Simulation summary

Rb2Li14Sn3O14 (rubidium lithium tin oxide) (#71); DFT-r2SCAN; n(Rb 4p) per atom summed over filled states 5.9; mean energy of the filled rubidium 4p states measured from the valence band edge -9.68 eV; n(Sn 5s) per atom summed over filled states 0.7; mean energy of the filled tin 5s states measured from the valence band edge -5.60 eV; n(Sn 5p) per atom summed over filled states 1.0; mean energy of the filled tin 5p states measured from the valence band edge -3.11 eV